First-principles data

When ZnPt₂Sc(110) surface (P4/mmm, tetragonal) (7.0 Å slab) is calculated with DFT (PBEsol), the surface energy γ is 1.30 J/m^2.

We ran DFT (r2SCAN) on AgPd₂Mg₇(112̄0) surface (P3m1, trigonal) (6.9 Å slab) (remark: doubtful: the cell's symmetry or starting geometry may have kept it from a lower structure) and found that its vertical distance between the film's topmost and bottommost nuclei is 5.278 Å.

We ran DFT (PBEsol) on MnMgGe(100) surface (P4/nmm, tetragonal) (3.8 Å slab) and found that its work function φ is 4.13 eV.

When CoRu₅Nb₃Ta (Cm, monoclinic) is calculated with PET-OMat-S (machine-learned potential), the polycrystalline transverse sound velocity is 2.888 km/s and the Debye temperature (elastic) is 387.9 K.

We ran hybrid DFT (HSE06) on the Liᵢ⁰ defect in CdAg₃RbC₆N₆ (P312, trigonal) (supercell of 34 atoms) and found that its theoretical gap between the highest occupied and lowest unoccupied levels is 0.000 eV.

We ran DFT (r2SCAN) on the Tiᵢ⁰ defect in Ti₄C₂AsP (P6̄m2, hexagonal) (supercell of 32 atoms) and found that its maximum atomic displacement in the host lattice is 1.815 Å.

When Ru₆NbHf₅(001) surface (Immm, orthorhombic) (20.3 Å slab) is calculated with DFT-LDA (remark: doubtful: it includes the strain energy of another functional's geometry), the surface energy γ is 2.62 J/m^2.

We ran r2SCAN+SOC on Ir₂Si(100) surface (Pnma, orthorhombic) (13.1 Å slab) and found that its theoretical energy gap is 0.00 eV.

When the Ti_In defect in AlInSe₃ (Cc, monoclinic) (1 out of 6) is calculated with r2SCAN+D3(BJ), the theoretical largest spacing between adjacent energy levels near the Fermi level is 0.728 eV and the theoretical gap between the highest occupied and lowest unoccupied levels is 0.702 eV.

We ran DFT (r2SCAN) on RbCl₃ (P1̄, triclinic) (remark: doubtful) and found that its harmonic mean of the directional hole effective masses is 2.889 mₑ.

We ran DFT-LDA on CsVN2 (I41/amd) and found that its theoretical energy gap is 0.52 eV.

When a (001) film of AgNiO2 (about 7 Å thick (on the ordered crystal's own axes)) is calculated with DFT (r2SCAN), the magnetic moment is 0.25 μB per atom.

When the V_Cu⁰ defect in Cu₄AuHf (F4̄3m, cubic) (24-atom supercell, referenced to the pure elements) is calculated with r2SCAN-L (remark: doubtful: it includes the strain energy of another functional's geometry), the E_f is 0.77 eV.

We ran DFT (r2SCAN) on the Ge_As defect in ordered GaP₀.₇₅As₀.₂₅ (P222₁, orthorhombic) (1 out of 4) and found that its cell parameter a is 5.495 Å, its cell parameter along the b axis is 11.07 Å, its c-axis lattice parameter is 5.489 Å, its ⟨dNN⟩ (dopant site, 4-fold coordination) is 2.415 Å and its relative change in volume per atom is 0.102 %.

We ran hybrid DFT (HSE06) on SnAu₃Ag₅ (Imm2, orthorhombic) and found that its theoretical energy gap is 0.00 eV.

When NiAs-type ScTe (P6₃/mmc, hexagonal) is calculated with AM05, the density of states within about 0.4 eV of the Fermi energy is 0.818 states/eV per atom.

When S substituting for O (site 2 of 4) in Ga2GeO5 (Pnnm) (1 in 20) is calculated with DFT (PBEsol), the substitutional energy is 3.18 eV.

We ran DFT (r2SCAN) on a neutral C vacancy (site 1 of 3) in Zr8C4O (P-4m2) (26-atom cell) and found that its density of states within about 0.4 eV of the Fermi energy is 0.524 states/eV per atom.

When Cu substituting for Au in CrPd2Au (P4/mmm) (1 in 8) is calculated with DFT (r2SCAN), the density of states within about 0.4 eV of the Fermi energy is 0.825 states/eV per atom, the spin polarization around the Fermi energy is 58.91 %, the net spin magnetic moment per cell is 29.18 Bohr magnetons and the max. atomic spin moment ms is 3.664 Bohr magnetons.

When Cs3SbTe3 (R3m) is calculated with MACE-MPA-0+D3(BJ) (machine-learned potential), the volume is 46.0 Å^3/atom.

When a neutral Ti-on-Th antisite in ThZrTiO6 (Cm) (36-atom cell, from the pure elements) is calculated with DFT (r2SCAN), the E_f is 4.19 eV.

When Cu₂YSi₂ (I4/mmm, tetragonal) is calculated with OFR2 (remark: doubtful: it includes the strain energy of another functional's geometry), the E_form is -0.62 eV per atom.

When alpha-Cr(311) surface (11.5 Å slab) is calculated with HLE17, the work function φ is 4.21 eV. In the lab, Cr (Im-3m) shows a work function of 4.6 eV (average value).

We ran GAM on CoSrAsO₆(112̄0) surface (P312, trigonal) (9.7 Å slab) and found that its electron affinity is 6.29 eV.

When AgNi₂Co₃ (P6̄m2, hexagonal) is calculated with DFT (PBEsol), the magnetic moment is 1.05 μB per atom.

When Hg2AlGa3Se4 (Cm) is calculated with DFT-LDA, the volume is 25.2 Å^3/atom.

When AlCuNb(100) surface (I4mm, tetragonal) (7.2 Å slab) is calculated with HISS, the work function φ is 3.90 eV.

We ran PBEsol+D3 on SiSbSe3 (R-3) (remark: doubtful: it includes the strain energy of another functional's geometry) and found that its E_form is -0.32 eV per atom.

When Ga₂In₅P₇ (R3m, rhombohedral) is calculated with DFT (r2SCAN), the theoretical largest spacing between adjacent energy levels near the Fermi level is 0.984 eV and the theoretical gap between the highest occupied and lowest unoccupied levels is 0.984 eV.

When HgPb₂S₂I₂(010) surface (C2/m, monoclinic) (4.4 Å slab) is calculated with DFT (PBEsol), the ionization energy is 5.83 eV.

We ran MACE-MPA-0 (machine-learned potential) on NaAgBaFeV2O8 (P3m1) and found that its volume is 14.6 Å^3/atom.

When the Nb_Ta⁰ defect (next to 4 Au, 4 Nb and 6 Ta) in AuNb₂Ta₃ (P4/mmm, tetragonal) (24-atom supercell, referenced to the pure elements) is calculated with hybrid DFT (HSE06) (remark: doubtful: it includes the strain energy of another functional's geometry), the E_f is -0.02 eV.